First-principles data

clean Ru(0001) surface, reaction Hf(NMe2)4 → C8H23HfN4* + H* (by C-H scission; Hf(NMe2)4 = tetrakis(dimethylamido)hafnium) at a full inhibitor layer of 3-hexyne (bound by hexyne → C6H9* + ½ H2; 3.2 per nm²), cell footprint 1.57 nm² | rev-vdW-DF2//r2SCAN+rVV10 (remark: not checked against measurements; a product has no bond to the surface, and might desorb) | final-state energy with products adsorbed, relative to reactants at infinite separation: 0.53 eV